DFT results

Within r2SCAN, orthorhombic Sc4SnGeN [Cmcm] is found to have a formation enthalpy of -1.17 eV atom⁻¹.